intermediate in the aqueous cleavage of the Ga-O bond of Ga(OH)2(H2O)-OZn(OH)(H2O)2 (a cluster model of an oxide of In, Ga, Zn or Sn, such as IGZO or ITO) by HF, 3 further explicit waters, etchant at 1 mol/L, a path on which the metal first binds the new group; at this point: with the bond whole and a new group other than water on the metal
functional: ωB97M-V/SMD//B3LYP-D4
Wiberg bond index of the Ga–O bond to the leaving group: 0.52
IAO partial charge of the central Ga: 1.29 e
Wiberg index of the Ga–F bond just formed: 0.37